Computed values

When Al2GeY (P4/mmm, tetragonal) is calculated with r2SCAN, the average Y Bader charge is 1.42 e, the average Al Bader charge is -0.12 e and the average Ge Bader charge is -1.19 e.
We ran r2SCAN on Sm2ReC2 (Pnma) and found that its average Sm Bader charge is 1.55 e, its average Re Bader charge is 0.15 e and its average C Bader charge is -1.63 e.
We ran r2SCAN+rVV10 on MgSbY (I4/mmm, tetragonal) and found that its average Y Bader charge is 1.49 e, its average Mg Bader charge is 1.03 e and its average Sb Bader charge is -2.52 e.
We ran r2SCAN on Au5RhY6 (Immm, orthorhombic) and found that its average Y Bader charge is 1.71 e, its average Rh Bader charge is -1.82 e and its average Au Bader charge is -1.69 e.
We ran r2SCAN on N6Ta3Y (P2_1/m, monoclinic) and found that its average Y Bader charge is 2.06 e, its average Ta Bader charge is 2.65 e and its average N Bader charge is -1.67 e.
We ran r2SCAN on RuSbU (P-62m, hexagonal) and found that its average U Bader charge is 1.38 e, its average Ru Bader charge is -1.01 e and its average Sb Bader charge is -0.37 e.
When Ba2I6KNa (R3, rhombohedral) is calculated with r2SCAN+rVV10, the average K Bader charge is 0.82 e, the average Na Bader charge is 0.87 e, the average Ba Bader charge is 1.53 e and the average I Bader charge is -0.79 e.
We ran r2SCAN on PPd5Y (P4/mmm, tetragonal) and found that its average Y Bader charge is 1.75 e, its average Pd Bader charge is -0.35 e and its average P Bader charge is -0.01 e.